DFT results

Calculations on the (100) facet of ordered Mg$_{0.4}$Zn$_{0.6}$S$_{0.8}$Se$_{0.2}$ (I-4m2) (7.8 Å slab) with HSE12 yield a theoretical minimum direct band gap of 3.826 eV.
Calculations on the (100) surface of Rh3In (I4/mmm) (5.9 Å film) with r2SCAN+SOC yield a density of states N(E) averaged over approximately E$_F$ ± 0.2 eV of 1.226 states/eV per atom.
With HISS, we obtain for the (010) facet of scandium indium nitride Sc$_2$InN$_3$ (C2/c) (4.8 Å slab) a theoretical energy band gap of 0.9 eV.
Calculations on the (11-20) facet of KClF$_2$ (R-3m) (8.6 Å slab) with SCAN+rVV10 (remark: doubtful: it includes the strain energy of another functional's geometry) yield a surface energy per unit area of 0.2 J/m2.